Calculated properties

ordered RbTe₀.₅Se₀.₅S₂ (space group P1) by MACE-MPA-0 (machine-learned potential) => incompressibility 8 GPa
LaRu₂AlO₆ (space group Pmn2₁) by MACE-MPA-0 (machine-learned potential) => incompressibility 184 GPa